When the gas-phase reaction ScCp3 → ScCp2 + Cp is calculated with ωB97M(2)//PBE0-D3(BJ) (remark: not checked against measurements), the molar reaction enthalpy at 298 K is 319.1 kJ mol⁻¹.
When a Si dangling bond (backed by three Si, a centre of the Pb family) near the interface of SiO2/Si0.75Ge0.25(110) strained to Si (at a depth of 0.8 Å in the Si0.75Ge0.25 from interface 2) is calculated with hybrid DFT (HSE06) (remark: one site in one model; shallow levels aren't counted), the stable defect charge at EF − EV = 0, with EV that of Si0.75Ge0.25 is 0.00 e and the stable charge state for the Fermi level at the Si0.75Ge0.25 conduction band minimum is -1 e.
We ran ωB97X-D3(BJ) on gaseous TaCl3(NH2)⁻ (singlet, anion of: amidotrichlorotantalum) and found that its ZPVE is 0.774 eV, its ω_min (harmonic) is 50 cm^-1 and its highest harmonic frequency is 3696 cm^-1.
We ran ωB97M-V/SMD//B3LYP-D4 on the first intermediate in the aqueous cleavage of the Ge-Si bond of GeH2(OH)-SiH3 (a cluster model of SiGe) by OH⁻ (3 further explicit waters, etchant at 1 mol/L, associative path; at this point: adduct) and found that its Ge–Si(leaving group) Wiberg bond index is 0.96, its IAO partial charge of the central Ge is 0.65 e and its charge of the departing Si atom in the intrinsic atomic orbital basis is 0.37 e.
We ran HSE06 (partly with r2SCAN force constants) + T-matrix and Boltzmann transport on a substitutional nickel impurity at the silicon site in zinc blende silicon carbide (charge state +2, free-carrier scattering neglected) (remark: the same calculation in r2SCAN missed its lab check on dopants that give free carriers; the defect's scattering is probably a little low; may not be converged in the phonon mesh; from a small supercell, whose images affect the defect strongly) and found that its defect concentration giving ΔκL/κL,0 = −10% at 300 K is 4.2e+18 cm⁻³ and its defect concentration giving ΔκL/κL,0 = −50% at 300 K is 8.1e+19 cm⁻³.
We ran PBEsol on HSE06 geometries on a vacancy–vacancy defect pair (V_{O}–V_{Al}) in theta-alumina (C2/m) (charge +1, spin 1, on the Al site with 4 O at a mean 1.77 Å and the O site with 3 Al at a mean 1.83 Å, about C1 symmetry, nucleus: Al with 4 O at 1.76 to 1.79 Å, 6.04 Å from the atom with the most spin) and found that its aluminum-27 nuclear quadrupole coupling eQV_zz/h is -6.33 MHz and its atomic spin population (Voronoi partitioning) is -0.001 electrons.
We ran r2SCAN+rVV10 on gadolinium-doped ZrO2, monoclinic P21/c polymorph, 6.25% cation-site substitution, 1.56% of O sites vacant as compensation (εxx = εyy = +1% referred to the polar phase's (001) plane, this phase's own lowest-energy orientation, one SQS realization, Zr30Gd2O63) (remark: not checked against measurements) and found that its mean strain-clamped static permittivity, electronic plus ionic is 20.1, its clamped static out-of-plane κ for the long axis along the film normal and the 2-fold axis in the film plane is 16.9, its ε∞ (mean) is 4.82, its lowest principal static κ at fixed strain is 16.6, its intermediate principal static dielectric constant (strain-clamped) is 21.4 and its largest principal low-frequency dielectric constant, clamped (fixed strain) is 22.2.
When an O atom (bonded to 2 In and 1 Ga at 1.86 to 2.15 Å) in amorphous In-Ga-Zn oxide (In:Ga:Zn = 10:1:1) (defect-free, quenched sample 2) is calculated with HSE06 on r2SCAN geometries (remark: such values missed their lab check; a learned potential made the glass), the C_Q (e²qQ/h) of ¹⁷O is 4.30 MHz.
We ran r2SCAN+rVV10 on Zn,O-codoped wurtzite Al0.75Sc0.25N with 8.33% of the cation sites occupied by Zn and 8.33% of the anion sites by O (zero stress, single Al32Sc12Zn4N44O4 SQS, homogeneous polarization switching via the nonpolar h-BN-like phase) and found that its half the switched polarization along c is 113.3 μC/cm2, its mean anion displacement between the two polarization states, relative to the cations is 1.102 Å and its effective anion charge averaged over the switching path is -2.90 e.
When W(CO)6 on clean Si(100)-p(2×2) with buckled dimers (coverage 0.85 per nm², reacted: split into WC5O5 (on Si) and CO (on Si), 1 W-C bond opened) is calculated with r2SCAN+rVV10 (remark: this method missed its lab check; other products may be lower), the adsorption energy of the reacted state relative to the gas-phase molecule (negative if exothermic) is -1.84 eV.
We ran optB88-vdW//rev-vdW-DF2 on the reaction CNH* → NH* + C* on Sc/Si-terminated ScSi(010) (axes c < a < b) (remark: the same calculation in rev-vdW-DF2 missed its lab check; the program warned about an electronic state) and found that its activation barrier relative to the adsorbed reactant is 1.09 eV.
We ran r2SCAN+rVV10 on the reaction Al(CH3)3(g) → Al(CH3)2* + CH3* (dissociative adsorption; Al(CH3)2 goes to the Ga atom and CH3 to the As atom) at two top atoms that surface each other across a trough (bare Ga and bare As) on clean GaAs(110) (1.35 nm² cell) (remark: not checked against measurements) and found that its E_ads before reaction (negative = bound) is -1.23 eV and its energy of reaction, from isolated reactants to product is -0.01 eV.
We ran HSE06 + Boltzmann transport with a constant mean free path on YPtSi (Pnma) (after r2SCAN structural relaxation, unit cell with b < a < c) (remark: not checked against measurements) and found that its Δρ⊥/ρ0 (orbital, averaged over three axes, Bλ = 100 T·nm) is 2.5 %, its Δρ⊥/ρ0 (orbital, averaged over three axes, Bλ = 1000 T·nm) is 51 %, its longitudinal orbital MR ratio [ρ(B) − ρ(0)]/ρ(0) at Bℓ = 100 T nm, three-axis mean is 1.6 % and its longitudinal orbital MR ratio [ρ(B) − ρ(0)]/ρ(0) at Bℓ = 1000 T nm, three-axis mean is 26 %.
We ran HSE06-D3(BJ)//r2SCAN+rVV10 on the etch step (*Ge)2(*GeH)GeF + HF(g) → (*Ge)2GeF2 + *GeH2 (HF breaking the Ge-Ge dimer bond) on Ge(100)-(2×1), with one H on each dimer atom (1.28 nm² cell) (remark: not checked against measurements) and found that its adsorption energy E_ads before reaction (negative = exothermic) is -0.42 eV and its ΔE_rxn from isolated reactants to product is -0.50 eV.
When the reaction CH3NH* → CH3N* + H* on Ru(10-11) is calculated with RPBE//rev-vdW-DF2, the activation barrier relative to the adsorbed reactant is 0.79 eV.
When an antiparallel bilayer of ZrS2 on GaSe with its upper layer shifted 5/12 of the cell's long diagonal from AbbA AcB stacking (sites lettered from the bottom, anions in capitals, strained to a common lattice, AbbA BaC is at 1/3) is calculated with r2SCAN+rVV10 (remark: not checked against measurements), the ΔE vs. AbbA BaC stacking is 5.36 meV per unit cell, the distance from the top atomic plane of the lower layer to the bottom atomic plane of the upper layer is 3.256 Å and the potential step (top vacuum minus bottom vacuum) is -58.8 mV.
We ran hybrid DFT (HSE06) on substitutional Ta on the Mo site next to S vacancy in freestanding 2H-MoS2 monolayer (remark: such values missed their lab check) and found that its (1+/0) defect level above the top of the valence band is -0.17 eV, its (1+/0) defect level below the bottom of the conduction band is 2.40 eV, its ε(+1/0) vs. vacuum is -6.55 eV, its (0/1-) defect level above the top of the valence band is 0.84 eV, its (0/1-) defect level below the bottom of the conduction band is 1.38 eV and its ε(0/-1) vs. vacuum is -5.53 eV.
When a C3≡Si• dangling bond near the SiO2/4H-SiC(11-20) interface (site 0.8 Å into 4H-SiC from slab interface 1) is calculated with TASK (remark: one site in one model; shallow levels aren't counted), the favored charge state with the Fermi energy at the 4H-SiC VBM is 1 e and the equilibrium charge state at EF = EC in 4H-SiC is -1 e.
We ran r2SCAN with semicore states on a Zn atom (bonded to 4 O at 1.93 to 2.02 Å) in amorphous InGaZnO_x (In/Ga/Zn molar ratio 1/1/4) (no defects, quench #1) (remark: such values missed their lab check; a learned potential made the glass) and found that its ⁶⁷Zn NMR quadrupolar coupling parameter C_Q is 21.8 MHz.
When Be-substituted wurtzite Al0.67Sc0.33N, 12.5% on cation sites, with 4.17% of N sites vacant to compensate (zero stress, single Al26Sc16Be6N46 SQS, homogeneous polarization switching via the nonpolar h-BN-like phase) is calculated with r2SCAN+rVV10 (remark: not checked against measurements), the ferroelectric switching barrier is 116.6 meV per formula unit, the energy offset of the reversed-polarization state from the starting state, without dopant migration is 36.2 meV per formula unit and the half the switched polarization along c is 95.2 μC/cm2.
When the gas-phase ion-pair formation e⁻ + TiCp(OH) → Ti(OH)⁺ + Cp⁻ + e⁻ is calculated with PBE0-D3(BJ)//ωB97X-D3(BJ) (remark: not checked against measurements; an electronic state is unsure), the thermodynamic energy threshold E_thr at 0 K is 9.15 eV.
When a freestanding nanowire (growth direction [111], diameter 0.81 nm) of ruthenium aluminide (Pm-3m) (longitudinal transport at 300 K, one 20-atom Al10Ru10 unit per period) is calculated with PBEsol + non-self-consistent spin-orbit coupling on rescaled r2SCAN geometries (remark: not checked against measurements; functionals differ widely on its moments), the ballistic conductance is 2.50 G₀, the ballistic conductance per unit area is 0.379 ×10¹⁵ S/m², the ballistic conductance per unit area relative to bulk is 0.279 and the σ/σ_bulk (same constant τ) is 0.0591.
When gaseous SbHEt (name: ethylhydridoantimony) is calculated with ωB97M-V//ωB97X-D3(BJ) (remark: not checked against measurements), the adiabatic ionization energy is 7.70 eV.
We ran DD-PBE0 on HSE06 geometries on a substitutional phosphorus impurity at the aluminum site in wurtzite aluminum nitride (charge -3, spin 1/2, about C1 symmetry, nucleus: P with 1 N at 1.81 Å and 3 Al at 2.43 to 2.55 Å, part of the defect and with the most spin) (remark: this charge is never the stable one) and found that its atomic spin population (Voronoi partitioning) is 0.518 electrons.